Computed values

Q: What does HISS give for a (11-20)-oriented rhombohedral CuAg6 surface (space group R-3m, no. 166) (thickness t = 4.3 Å) (remark: doubtful)?
A: The mean density of states in a window of roughly ±0.2 eV centred on EF is 0.329 states/eV per atom.

Task: estimate the HSE12s+SOC result for the (11-20) surface of Bi2AsS (space group R-3m) (4.0 Å film).
Answer: mean density of states in a window of roughly ±0.2 eV centred on EF 0.425 states/eV per atom